Simulation summary

crystal, system, functional, remark, ΔE vs. Pca2_1 [meV per formula unit]
ZrO2 in the tetragonal P42/nmc phase with 6.25% zinc and 6.25% molybdenum substitution on the cation sublattice, "fully relaxed, single Zr28Zn2Mo2O64 SQS", LDA, "the same calculation in r2SCAN+rVV10 missed its lab check; the tetragonal cell is distorted, and is tetragonal only on average", -4.3
tetragonal (P42/nmc) ZrO2 with Tm on 6.25% of the cation sites and compensating vacancies on 1.56% of the O sites, "stress-free, one quasi-random Zr30Tm2O63 cell", HSE06 on r2SCAN+rVV10 geometries, the same calculation in r2SCAN+rVV10 missed its lab check, 5.4
Pbcn-phase Hf0.5Zr0.5O2 supercell with substitutional doping of 6.25 Sc per 100 cations and 3.12 H per 100 anions, "fully relaxed, single Hf15Zr15Sc2O62H2 SQS", PBEsol, not checked against measurements, 99.5
"antipolar Pbca phase of Hf0.5Zr0.5O2 with Ba and Ta substituted on 6.25% and 12.5% of the cation sites, respectively", "fully relaxed, single Hf13Zr13Ta4Ba2O64 SQS", PBEsol, not checked against measurements, -16.1